Computed values

Formula; System; Method; Shortest Ni–O bond length (central atom to ligand) [Å]; Longest Ni(center)–O(ligand) distance [Å]; Interatomic distance d(Ni-N) [Å]; Smallest nitrogen–nickel–oxygen angle [degrees]; Maximum N–Ni–O valence angle [degrees]; Bond angle ∠(O–Ni–O) [degrees]
gaseous Ni(OH)(dmamp); name: (1-dimethylamino-2-methyl-2-propoxo)(hydroxo)nickel; ωB97X-D3(BJ); 1.792; 1.797; 2.068; 89; 98; 172